According to r²SCAN, Al₇BN₈ (space group P3m1, no. 156) has a calculated density of 3.30 g/cm³, an energy relative to competing phases of 124 meV atom⁻¹ and a cohesive energy of the solid of 5.83 eV per atom.

According to r²SCAN, RhTl₃ (space group Pnma, no. 62) has a calculated density of 12.41 g/cm³, an energy relative to competing phases of 49 meV atom⁻¹, a cohesive energy of the solid of 2.89 eV per atom and a density of states at the Fermi level of 0.444 per eV per atom.

According to r²SCAN, V₆GaSi (space group Pm3̄, no. 200) has a calculated density of 6.39 g/cm³, an energy relative to competing phases of 27 meV atom⁻¹, a cohesive energy of the solid of 4.81 eV per atom and a density of states at the Fermi level of 1.01 per eV per atom.

At the r²SCAN level, ZrRhSb (space group F4̄3m, no. 216) shows a calculated density of 8.41 g/cm³, an energy relative to competing phases of -315 meV atom⁻¹ and a cohesive energy of the solid of 5.70 eV per atom.

At the r²SCAN level, Be2GeCN4 (space group I-4) shows a calculated density of 4.32 g/cm³, an energy relative to competing phases of 167 meV atom⁻¹ and a cohesive energy of the solid of 5.29 eV per atom.

In experiments on CuSbS2 (chalcostibite, Pnma), the density is 4.95 g/cm³. According to r²SCAN+rVV10, copper antimony disulfide (CuSbS₂) (space group C2/c, no. 15) has a calculated density of 4.97 g/cm³ and an energy relative to competing phases of 34 meV atom⁻¹.

According to r²SCAN, TmCoH3 (space group Cmcm) has a calculated density of 8.73 g/cm³ and an energy relative to competing phases of 14 meV atom⁻¹.

According to r²SCAN+U, Ba₂MnO₃ (space group C2/c, no. 15) has a calculated density of 5.86 g/cm³ and an energy relative to competing phases of -20 meV atom⁻¹.

At the r²SCAN level, Ir₂Si₃ (space group P2₁/m, no. 11) shows a calculated density of 10.72 g/cm³, an energy relative to competing phases of 74 meV atom⁻¹, a cohesive energy of the solid of 6.26 eV per atom and a density of states at the Fermi level of 0.14 per eV per atom.

According to r²SCAN, SnN₂ (space group Pa3̄, no. 205) has a calculated density of 7.40 g/cm³, an energy relative to competing phases of 358 meV atom⁻¹ and a cohesive energy of the solid of 3.93 eV per atom.

At the r²SCAN level, Fe₄CoGe₂ (space group R3̄m, no. 166) shows a calculated density of 8.37 g/cm³, an energy relative to competing phases of 100 meV atom⁻¹, a cohesive energy of the solid of 4.45 eV per atom and a density of states at the Fermi level of 0.53 per eV per atom.

According to r²SCAN, Cs5V2Se6 (space group P1) has a calculated density of 3.74 g/cm³, an energy relative to competing phases of 15 meV atom⁻¹ and a cohesive energy of the solid of 3.42 eV per atom.